Calculated properties

Crystal; Space group; Theory; ΔEf [eV atom⁻¹]
AgPS3; No. 12; DFT (PBE); -0.2